Sr4Te3S (Pm-3m), K substituting for Sr (next to 6 Te), 1 in 16
functional: PBEsol+D3
theoretical largest Eg near the Fermi energy: 2.203 eV
theoretical E_LUMO − E_HOMO: 0.000 eV

CuPt-ordered InAs0.5Sb0.5 (R3m, rhombohedral), germanium substitutional on antimony, 1 out of 7
functional: GGA-PBEsol
energy of substitution: 0.61 eV

scandium indium nitride (Sc5InN6) (P-3m1, trigonal)
functional: GGA-PBEsol
unit cell dimension a: 3.192 Å
length of lattice vector c: 15.53 Å

copper, (001)-oriented slab, ~11 Å thick
functional: GGA-PBEsol
theoretical VBM–CBM gap: 0.00 eV

orthorhombic barium disilicide
functional: r2SCAN meta-GGA
theoretical largest Eg near the Fermi energy: 0.991 eV
theoretical E_LUMO − E_HOMO: 0.991 eV
expt.: band gap 1.3 eV (orthorhombic, BaSi2 type, 300 K, indirect; one of two listed values)

(010)-oriented titanium monosilicide surface (Cmmm, orthorhombic), 4.1 Å thick film
functional: WC
electron work function: 3.42 eV

Br1 Cs2 I5 Pb1 Sn1 (Pmmm, orthorhombic)
functional: HSE03
theoretical VBM–CBM gap: 0.94 eV

Sb2 Sn1 Te4 (R-3m, rhombohedral), bismuth substitutional on tellurium (6-fold site), 1 out of 16
functional: DFT-LDA
theoretical E_LUMO − E_HOMO: 0.000 eV

CsNaF2 (R-3m), (11-20) surface, 7.6 Å film
functional: HSEsol
electron affinity χ: 0.89 eV

Sr-åkermanite (strontium magnesium disilicate)
functional: RPBE
remark: doubtful: it includes the strain energy of another functional's geometry
formation energy: -2.76 eV/atom
expt.: formation enthalpy -921.74 kcal/mol (298 K)

HCaOCl (P63mc), P substituting for O, 25% P
functional: HSE06+D3(BJ)
remark: doubtful
theoretical largest Eg near the Fermi energy: 1.393 eV
cell spin magnetic moment: 0.375 μB
maximum spin magnetic moment on a single atom: 0.181 μB

yttrium aluminum oxide (Y3AlO6) (R3, rhombohedral)
functional: SevenNet-0 (machine-learned potential)
mean atomic volume: 13.1 Å^3/atom

(010)-oriented ordered Hf0.75Zr0.25N surface (C2/m, monoclinic), 6.4 Å thick film
functional: DFT-LDA
electron work function: 3.13 eV

Al12 As14 Ga6 P3 Si1 (P31m, trigonal)
functional: r2SCAN meta-GGA
theoretical E_LUMO − E_HOMO: 0.000 eV

PdTa2S4Se2 (Cm)
functional: PBE+D3(BJ)
average layer spacing d_avg: 5.862 Å

ordered Hg0.5Zn0.5S (P3m1, trigonal)
functional: GGA-PBEsol
formation energy: -0.49 eV/atom

Ga2Al2As3P (Pm), Si substituting for Ga (next to 2 As and 2 P), 1 in 8
functional: GGA-PBE
theoretical largest Eg near the Fermi energy: 0.861 eV
theoretical E_LUMO − E_HOMO: 0.000 eV

(110)-oriented B2 cobalt aluminide surface (Pm-3m, cubic), 8.0 Å thick film
functional: GGA-PBEsol
density of electronic states g(E) within roughly 0.2 eV on either side of the Fermi level: 0.736 states/eV per atom

aluminum vanadium carbide (AlVC2) (R3m, rhombohedral), gallium substitutional on aluminum, 1 out of 7
functional: GGA-PBEsol
remark: doubtful
average of the 4 shortest interatomic distances from the doping site: 2.022 Å

CuSe (P4/nmm), sheet, 4 layers
functional: DFT-LDA
density of electronic states g(E) within roughly 0.2 eV on either side of the Fermi level: 0.672 states/eV per atom

(110)-oriented copper monotelluride surface (Fm-3m, cubic), 5.7 Å thick film
functional: GGA-PBE
density of electronic states g(E) within roughly 0.2 eV on either side of the Fermi level: 0.746 states/eV per atom

(11-20)-oriented Al1 Ga1 N1 P1 surface (P3m1, trigonal), 7.0 Å thick film
functional: HSE06 hybrid DFT
theoretical Eg (direct): 2.289 eV

Al1 As1 In1 Sb1 (R3m, rhombohedral), neutral arsenic on the indium site, -1.2% biaxial strain in the (0001) plane of the ordered structure, 28-atom supercell
functional: GGA-PBE
average outward relaxation of the first-neighbor shell around the defect: -0.017 Å
largest displacement of a host atom: 0.029 Å

(11-20)-oriented yttrium orthoaluminate surface (R-3c, rhombohedral), 5.3 Å thick film
functional: r2SCAN meta-GGA
remark: doubtful: it includes the strain energy of another functional's geometry
surface energy: 1.41 J/m^2